rev-vdW-DF2//r²SCAN+rVV10 predicts that Mo(CO)6 adsorbed on amorphous SiO2 with 2.1 OSiMe3 and 2.1 OH per nm² (coverage 0.69 per nm², intact) (remark: not checked against measurements; one small patch, and a learned potential made the glass; the surface is metastable, as it has a lower form) has an adsorbate binding energy E$_b$ (more negative = stronger binding) of -0.58 eV.
r²SCAN+rVV10//rev-vdW-DF2 predicts that SiI$_3$CH$_3$ adsorbed on Si-terminated PtSi(011) (axes b < a < c) (remark: the same calculation in rev-vdW-DF2 missed its lab check) has an adsorption energy ΔE$_{ads}$ (exothermic negative) of -0.76 eV and a formation energy ΔE$_f$ with respect to gaseous CH$_4$, SiH$_4$, HI and H$_2$ of -2.79 eV.
ωB97M-V//r²SCAN+rVV10 predicts that Mo(NMe2)4 adsorbed on hydroxylated α-Al2O3(0001), with 15.3 bridging OH per nm² (molecular adsorption, coverage 0.73 nm⁻²) (remark: not checked against measurements) has an adsorbate binding energy E$_b$ (more negative = stronger binding) of -0.88 eV.
ωB97M-V//r²SCAN+rVV10 gives the HfI$_4$/monoclinic WO$_3$(001) adsorption system, bare surface (molecular adsorption, coverage 0.92 nm⁻²) (remark: not checked against measurements) an adsorbate binding energy E$_b$ (more negative = stronger binding) of -1.80 eV.